Task: estimate the r2SCAN result for Co3Mn2Si (Cmmm).
Answer: modulus of rigidity 123 GPa and tensile modulus 310 GPa

Task: estimate the r2SCAN result for Ti5In4Al (P4/mmm).
Answer: modulus of rigidity 61 GPa and tensile modulus 153 GPa

Task: estimate the r2SCAN+U result for Mn5O8 (C2/m).
Answer: modulus of rigidity 60 GPa and tensile modulus 161 GPa

Task: estimate the r2SCAN+rVV10 result for Se5Sn6 (C2/m).
Answer: modulus of rigidity 11 GPa and tensile modulus 30 GPa